First-principles data

Compound; Symmetry; Functional; Result; expt.
NaIrGe; I-42m; DFT-r2SCAN; magnetic moment 0.00 μB per atom; -
CuBr; P-43n; r2SCAN+D4; computed band gap 0.70 eV; CuBr (zinc blende, F-43m): band gap = 3.05 eV (298 K)